DFT results

Cd2SbO6P (space group Cmc21, No. 36)
functional: r2SCAN+U, scaled to measurement
E_em(Mn²⁺) from r²SCAN+U: 1.97 eV